Simulation summary

4H-silicon carbide (space group #186), complex of a B-for-Si substitution and a Cl-for-C substitution, 4H polytype, charge +2, on the Si site with 4 C at 1.88 to 1.89 Å and the C site with 4 Si at 1.88 to 1.90 Å, atom: Cl with 3 Si at 2.24 to 2.25 Å and 1 B at 2.37 Å, part of the defect; r2SCAN; Cl Bader charge q (ground state) -0.88 e
diamond-cubic germanium (space group #227), complex of a substitutional S dopant and F in an interstitial position, overall spin moment 1 μB when the defect charge is 0, 0 μB when it is -1; DD-r2SCAN (remark: one charge is never the lowest (negative U); it has rearranged away from the named sites; one vibration describes it poorly; from an extrapolated curve; such values missed their lab check); Huang–Rhys factor in charge state -1, starting from the geometry of charge state 0 23